Computed values

AlGa<sub>2</sub>AsTe<sub>2</sub>S [Cm] was studied in DFT (r2SCAN), where its mean Te–neighbor distance (2 nearest neighbors) equals 2.644 Å and its mean S–neighbor distance (2 nearest neighbors) equals 2.212 Å.

AlGa<sub>2</sub>AsTeS<sub>2</sub> [Cm] was studied in DFT (r2SCAN), where its mean Te–neighbor distance (2 nearest neighbors) equals 2.533 Å and its mean S–neighbor distance (2 nearest neighbors) equals 2.345 Å.